Simulation summary

compound	symmetry	functional	remark	result	expt.
HgCl	I4/mmm	DFT (PBEsol)	without LO-TO splitting	maximum zone-center phonon frequency (no LO-TO splitting) 270 cm-1	highest zone-centre phonon 270 cm⁻¹ (A1g symmetric Hg-Cl stretch, Raman)
NaSb	P2_1/c, monoclinic	r2SCAN0	-	computed E_gap 1.7 eV	band gap 0.82 eV